First-principles data

Calculations on a Ga atom (neighbours O at 1.91, 1.92 and 1.93 Å; H at 1.73 Å; nearest metal Zn at 2.61 Å; 1.73 Å from the defect) with the most spin in its sphere at an O vacancy holding one H (charge 0; as H on metal; the missing O was bonded to 2 Ga and 1 Zn; nearest metals Ga at 1.8 Å, Zn at 2.0 Å, Ga at 2.4 Å, Zn at 2.5 Å and Zn at 3.1 Å) in amorphous In-Ga-Zn oxide (In:Ga:Zn = 1:3:6) with LAK on r2SCAN geometries (remark: not checked against measurements; a learned potential made the glass; it may ionize in a larger cell; the isotropic part lacks core polarization; this form is never the stable one in HSE06) yield a ⁶⁹Ga isotropic hyperfine coupling constant of 1073 MHz, a ⁶⁹Ga principal hyperfine coupling (smallest in magnitude) of 1010 MHz, an intermediate-magnitude principal component of the gallium-69 hyperfine interaction of 1015 MHz and a ⁶⁹Ga hyperfine tensor eigenvalue of greatest magnitude of 1195 MHz.

With HSE06 on r2SCAN geometries, we obtain for a Ga atom (neighbours O at 1.84, 1.89, 1.92 and 2.11 Å; H at 1.71 Å; nearest metal Ga at 2.90 Å; 1.71 Å from the defect) at an O vacancy holding one H (charge 0; as H on metal; the missing O was bonded to 4 Ga; nearest metals Ga at 1.6 Å, Ga at 2.0 Å, Ga at 2.2 Å, Ga at 2.2 Å and Ga at 3.3 Å) in glassy Ga2O3 (remark: not checked against measurements; a learned potential made the glass; it may ionize in a larger cell; this method's Ga and In couplings were 30 to 70% too small in two measured radicals; the isotropic part lacks core polarization; this form is never the stable one in HSE06) a ⁶⁹Ga isotropic hyperfine coupling constant of 482 MHz, a ⁶⁹Ga principal hyperfine coupling (smallest in magnitude) of 462 MHz, an intermediate-magnitude principal component of the gallium-69 hyperfine interaction of 463 MHz and a ⁶⁹Ga hyperfine tensor eigenvalue of greatest magnitude of 523 MHz.

With r2SCAN meta-GGA, we obtain for a Ga atom (neighbours O at 1.83, 1.85 and 1.89 Å; H at 1.60 Å; nearest metal Ga at 3.17 Å; 1.6 Å from the defect) at an O vacancy holding one H (charge 0; as H on metal; the missing O was bonded to 1 In, 2 Ga and 1 Zn; nearest metals Ga at 1.7 Å, In at 1.8 Å, Ga at 2.1 Å, Zn at 2.6 Å and Zn at 3.6 Å) in amorphous phase of In-Ga-Zn-O with 1:2:1 cation stoichiometry (remark: not checked against measurements; a learned potential made the glass; this method's Ga and In couplings were 30 to 70% too small in two measured radicals; the isotropic part lacks core polarization; this form is never the stable one in HSE06) a ⁶⁹Ga isotropic hyperfine coupling constant of 483 MHz, a ⁶⁹Ga principal hyperfine coupling (smallest in magnitude) of 457 MHz, an intermediate-magnitude principal component of the gallium-69 hyperfine interaction of 458 MHz and a ⁶⁹Ga hyperfine tensor eigenvalue of greatest magnitude of 534 MHz.

With r2SCAN meta-GGA, we obtain for a Ga atom (neighbours O at 1.83, 1.85, 1.88 and 1.90 Å; nearest metal Ga at 3.05 Å; 4.72 Å from the defect) at an O vacancy (charge +1; the missing O was bonded to 3 Ga; nearest metals Ga at 1.7 Å, Ga at 1.9 Å, Ga at 2.3 Å, In at 3.5 Å and Ga at 3.7 Å) in non-crystalline In-Ga oxide of metal composition In:Ga = 1:5 (remark: not checked against measurements; a learned potential made the glass; this method's Ga and In couplings were 30 to 70% too small in two measured radicals; the isotropic part lacks core polarization; this form is never the stable one in HSE06) a ⁶⁹Ga isotropic hyperfine coupling constant of 41.5 MHz, a ⁶⁹Ga principal hyperfine coupling (smallest in magnitude) of 39.0 MHz, an intermediate-magnitude principal component of the gallium-69 hyperfine interaction of 39.2 MHz and a ⁶⁹Ga hyperfine tensor eigenvalue of greatest magnitude of 46.4 MHz.

With r2SCAN meta-GGA, we obtain for a Ga atom (neighbours O at 1.81, 1.82 and 1.85 Å; nearest metal Ga at 3.12 Å; 1.74 Å from the defect) with the most spin in its sphere at an O vacancy (charge +1; the missing O was bonded to 2 Ga and 2 Zn; nearest metals Ga at 1.7 Å, Ga at 1.9 Å, Zn at 2.5 Å, Zn at 3.3 Å and Zn at 3.7 Å) in low-density a-InGaZnO4 model with ρ = 5.24 g·cm⁻³ (remark: not checked against measurements; a learned potential made the glass; this method's Ga and In couplings were 30 to 70% too small in two measured radicals; the isotropic part lacks core polarization; this form is never the stable one in HSE06) a ⁶⁹Ga isotropic hyperfine coupling constant of 1016 MHz, a ⁶⁹Ga principal hyperfine coupling (smallest in magnitude) of 960 MHz, an intermediate-magnitude principal component of the gallium-69 hyperfine interaction of 964 MHz and a ⁶⁹Ga hyperfine tensor eigenvalue of greatest magnitude of 1125 MHz.

Calculations on a Ga atom (neighbours O at 1.84, 1.84, 1.87 and 1.88 Å; nearest metal Ga at 3.02 Å; 2.66 Å from the defect) at interstitial H (charge 0; as H on metal; nearest metals Zn at 1.8 Å, Zn at 2.3 Å, Zn at 2.4 Å, Ga at 2.7 Å and Ga at 2.8 Å) in non-crystalline Ga-Zn oxide of metal composition Ga:Zn = 1:2 with r2SCAN meta-GGA (remark: a learned potential made the glass; the structure isn't a minimum in HSE06; this method's Ga and In couplings were 30 to 70% too small in two measured radicals; the isotropic part lacks core polarization; this form is never the stable one in HSE06) yield a ⁶⁹Ga isotropic hyperfine coupling constant of -39.4 MHz, a ⁶⁹Ga principal hyperfine coupling (smallest in magnitude) of -38.2 MHz, an intermediate-magnitude principal component of the gallium-69 hyperfine interaction of -39.0 MHz and a ⁶⁹Ga hyperfine tensor eigenvalue of greatest magnitude of -40.9 MHz.

Calculations on a Ga atom (neighbours O at 1.83, 1.88 and 1.89 Å; nearest metal Zn at 2.84 Å; 1.58 Å from the defect) with the most spin in its sphere at an O vacancy (charge +1; the missing O was bonded to 1 In and 2 Ga; nearest metals Ga at 1.6 Å, Ga at 2.0 Å, In at 2.5 Å, Zn at 3.4 Å and Zn at 3.5 Å) in amorphous phase of In-Ga-Zn-O with 2:1:2 cation stoichiometry with r2SCAN meta-GGA (remark: not checked against measurements; a learned potential made the glass; the structure isn't a minimum in HSE06; it may ionize in a larger cell; this method's Ga and In couplings were 30 to 70% too small in two measured radicals; the isotropic part lacks core polarization; this form is never the stable one in HSE06) yield a ⁶⁹Ga isotropic hyperfine coupling constant of 2706 MHz, a ⁶⁹Ga principal hyperfine coupling (smallest in magnitude) of 2627 MHz, an intermediate-magnitude principal component of the gallium-69 hyperfine interaction of 2628 MHz and a ⁶⁹Ga hyperfine tensor eigenvalue of greatest magnitude of 2863 MHz.

Calculations on a Ga atom (neighbours O at 1.80, 1.84, 1.89 and 1.91 Å; nearest metal Ga at 2.88 Å; 3.98 Å from the defect) at interstitial H (charge 0; as H on metal; nearest metals Zn at 1.9 Å, Ga at 1.9 Å, Ga at 2.2 Å, Ga at 2.9 Å and Zn at 2.9 Å) in non-crystalline Ga-Zn oxide of metal composition Ga:Zn = 5:1 with LAK on r2SCAN geometries (remark: a learned potential made the glass; the isotropic part lacks core polarization; this form is never the stable one in HSE06) yield a ⁶⁹Ga isotropic hyperfine coupling constant of 31.4 MHz, a ⁶⁹Ga principal hyperfine coupling (smallest in magnitude) of 26.3 MHz, an intermediate-magnitude principal component of the gallium-69 hyperfine interaction of 26.7 MHz and a ⁶⁹Ga hyperfine tensor eigenvalue of greatest magnitude of 41.3 MHz.

Calculations on a Ga atom (neighbours O at 1.81, 1.82, 1.84 and 1.89 Å; nearest metal Zn at 2.79 Å; 4.6 Å from the defect) at an O vacancy (charge +1; the missing O was bonded to 1 In, 1 Ga and 1 Zn; nearest metals Ga at 1.7 Å, In at 2.1 Å, Zn at 2.4 Å, In at 3.5 Å and In at 3.5 Å) in amorphous phase of In-Ga-Zn-O with 1:1:4 cation stoichiometry with r2SCAN meta-GGA (remark: not checked against measurements; a learned potential made the glass; it may ionize in a larger cell; this method's Ga and In couplings were 30 to 70% too small in two measured radicals; the isotropic part lacks core polarization; this form is never the stable one in HSE06) yield a ⁶⁹Ga isotropic hyperfine coupling constant of 90.0 MHz, a ⁶⁹Ga principal hyperfine coupling (smallest in magnitude) of 85.0 MHz, an intermediate-magnitude principal component of the gallium-69 hyperfine interaction of 85.0 MHz and a ⁶⁹Ga hyperfine tensor eigenvalue of greatest magnitude of 100 MHz.

Calculations on a Ga atom (neighbours O at 1.87, 1.87, 1.92, 2.02 and 2.21 Å; nearest metal Zn at 2.91 Å; 2.2 Å from the defect) at interstitial H (charge 0; as H on metal; nearest metals Zn at 1.9 Å, In at 2.2 Å, Ga at 2.2 Å, Ga at 3.1 Å and Ga at 3.3 Å) in amorphous In-Ga-Zn oxide (In:Ga:Zn = 1:3:2) with r2SCAN meta-GGA (remark: a learned potential made the glass; the structure isn't a minimum in HSE06; this method's Ga and In couplings were 30 to 70% too small in two measured radicals; the isotropic part lacks core polarization; this form is never the stable one in HSE06) yield a ⁶⁹Ga isotropic hyperfine coupling constant of -115 MHz, a ⁶⁹Ga principal hyperfine coupling (smallest in magnitude) of -113 MHz, an intermediate-magnitude principal component of the gallium-69 hyperfine interaction of -115 MHz and a ⁶⁹Ga hyperfine tensor eigenvalue of greatest magnitude of -117 MHz.

Calculations on a Ga atom (neighbours O at 1.87, 1.94, 1.94, 1.97, 2.14 and 2.32 Å; nearest metal Ga at 2.90 Å; 4.03 Å from the defect) at interstitial H (charge 0; as a hydroxyl; nearest metals Ga at 2.1 Å, Ga at 2.4 Å, Zn at 2.4 Å, Ga at 2.6 Å and Ga at 3.3 Å) in amorphous phase of In-Ga-Zn-O with 1:4:1 cation stoichiometry with LAK on r2SCAN geometries (remark: not checked against measurements; a learned potential made the glass; it may ionize in a larger cell; the isotropic part lacks core polarization; this form is never the stable one in HSE06) yield a ⁶⁹Ga isotropic hyperfine coupling constant of 65.9 MHz, a ⁶⁹Ga principal hyperfine coupling (smallest in magnitude) of 64.2 MHz, an intermediate-magnitude principal component of the gallium-69 hyperfine interaction of 64.5 MHz and a ⁶⁹Ga hyperfine tensor eigenvalue of greatest magnitude of 69.1 MHz.

With LAK on r2SCAN geometries, we obtain for a Ga atom (neighbours O at 1.90, 1.91, 1.92, 1.95 and 2.12 Å; nearest metal In at 3.16 Å; 4.94 Å from the defect) at an O vacancy (charge +1; the missing O was bonded to 1 In, 1 Ga and 1 Zn; nearest metals Ga at 1.7 Å, Zn at 1.9 Å, In at 2.1 Å, In at 3.2 Å and Ga at 3.3 Å) in amorphous In-Ga-Zn oxide (In:Ga:Zn = 4:2:3) (remark: not checked against measurements; a learned potential made the glass; the isotropic part lacks core polarization; this form is never the stable one in HSE06) a ⁶⁹Ga isotropic hyperfine coupling constant of 42.4 MHz, a ⁶⁹Ga principal hyperfine coupling (smallest in magnitude) of 40.6 MHz, an intermediate-magnitude principal component of the gallium-69 hyperfine interaction of 41.0 MHz and a ⁶⁹Ga hyperfine tensor eigenvalue of greatest magnitude of 45.8 MHz.